According to DFT-r2SCAN, cleavage through a sheet of Ru on Cu sites in the (100) plane of Cu (Fm-3m) (3.92 Ru per nm² or 1 per 4 primitive cells of the plane, neutral cell, cut between atomic planes 1.79 Å apart) (remark: this method missed its lab check) has a change in relaxed cleavage energy per ruthenium atom (energy of segregation from the crystal to the cleaved surface, negative means embrittlement) of 0.50 eV and a relative change in relaxed W_sep vs. the pure crystal of 9.0 %.